Simulation summary

| Crystal | Theory | Remark | Adatom binding energy relative to the free atom (negative = bound) [eV] |
|---|---|---|---|
| single B adatom on bare CoSi2(111), ending in a Si-Co-Si trilayer | RPBE | not checked against measurements; it lies within the top layers, so is no ordinary adatom | -5.626 |
| single W atom adsorbed on a pseudomorphic Ru bilayer on Rh(111) | DFT-PBEsol | the same calculation in r2SCAN+rVV10 missed its lab check on metal adatoms; the added element's arrangement is assumed | -7.434 |
| lone Pd ad-atom on Mo(211) | r2SCAN+rVV10 | this method missed its lab check on metal adatoms; the slab's magnetism may be an artefact | -5.119 |
| single adatom of Bi on a one-layer-thick WS2 sheet | r2SCAN+rVV10 | this method missed its lab check on metal adatoms | -0.276 |
| a single Ag adatom on Ir(111) under 3% of biaxial compression | DFT-PBEsol | the same calculation in r2SCAN+rVV10 missed its lab check on metal adatoms | -2.762 |
| a single Al adatom on Pt(111) under 1.5% of biaxial compression | DFT-PBEsol | the same calculation in r2SCAN+rVV10 missed its lab check on metal adatoms | -5.115 |
| a single Ti adatom on bare α-Al2O3(0001) | r2SCAN+rVV10 | this method missed its lab check on metal adatoms | -3.371 |
| a single Co adatom on Ag(110) | DFT-PBEsol | the same calculation in r2SCAN+rVV10 missed its lab check on metal adatoms; the adatom is metastable, as it's lower once it enters or rearranges the surface | -3.526 |
| lone S ad-atom on Zn(0001) | DFT-PBEsol | not checked against measurements | -4.247 |
| individual Ni adatom on Ta(110) at +3% (tensile) in-plane biaxial strain | RPBE | the same calculation in r2SCAN+rVV10 missed its lab check on metal adatoms | -4.524 |
| single adatom of Ga on a one-layer-thick MoSe2 sheet | rev-vdW-DF2 | the same calculation in r2SCAN+rVV10 missed its lab check on metal adatoms | -1.224 |
| a single W adatom on Ru(0001) with a quarter monolayer of O | r2SCAN+rVV10 | this method missed its lab check on metal adatoms; the adatom is metastable, as it's lower once it enters or rearranges the surface; the slab's magnetism may be an artefact; the added element's arrangement is assumed | -7.590 |
| individual Al adatom on Ti(0001) at +3% (tensile) in-plane biaxial strain | DFT-PBEsol | the same calculation in r2SCAN+rVV10 missed its lab check on metal adatoms; the program warned about an electronic state | -3.825 |